First-principles data

Q: What does ωB97X-D3(BJ) give for gaseous Co(acac)(C4H6) (name: (acetylacetonato)(butadiene)cobalt)?
A: The O-Co-O bond angle is 97 deg.